At the r²SCAN+rVV10 level, C8H6Mn2O6S3 [P21/m] shows an E_f of -0.53 eV/atom.
At the r2SCAN level, tetragonal Nb5V2 intermetallic [I4/mmm] shows an E_f of 0.03 eV/atom.
At the r²SCAN+rVV10 level, triclinic C6H8N12Zn [P-1] shows an E_f of 0.08 eV/atom.
According to r²SCAN+rVV10, tetragonal MgAg2SbSe4 [I-4] has an E_f of -0.39 eV/atom.